[r2SCAN meta-GGA] Ir5RhLa8 [I-4, #82]: bulk modulus B0 = 70 GPa
[r2SCAN meta-GGA] RhNi3La2As4 [P-4m2, #115]: bulk modulus B0 = 125 GPa
[r2SCAN meta-GGA] VFe2Te4 [C2/m, #12]: bulk modulus B0 = 22 GPa
[r2SCAN meta-GGA] BiCoSc3 [P2_1/m, #11]: bulk modulus B0 = 64 GPa
[r2SCAN meta-GGA] Sc5Ru4Cu [P4/mmm]: bulk modulus B0 = 135 GPa
[r²SCAN+rVV10] Pb3O2(OH)Cl [Pmc21]: bulk modulus B0 = 33 GPa
[r2SCAN meta-GGA] Zn4Ag2La [I4/mmm, #139]: bulk modulus B0 = 85 GPa
[r2SCAN meta-GGA] LiCd4Ge5O15H [P-1, #2]: bulk modulus B0 = 89 GPa
[r2SCAN meta-GGA] SrPdP2O8 [P-3, #147]: bulk modulus B0 = 68 GPa
[r2SCAN meta-GGA] In2Y5Si [Pbam, #55]: bulk modulus B0 = 50 GPa
[r²SCAN+rVV10] Sn2TeS [R-3m, #166]: bulk modulus B0 = 52 GPa
[r²SCAN+rVV10] AlAsS4 [I222, #23]: bulk modulus B0 = 16 GPa